DFT results

Formula, System, Theory, Remark, Quadrupole coupling C_Q of ⁷¹Ga [MHz]
amorphous InGaZnO4, "Ga atom (bonded to 5 O; 3.02 Å from the defect) at interstitial H (charge +1; as a hydroxyl; nearest metals In at 2.6 Å, In at 2.7 Å, Ga at 3.0 Å, Ga at 3.0 Å and Zn at 3.4 Å)", LAK on r2SCAN geometries, such values missed their lab check; a learned potential made the glass, 13.3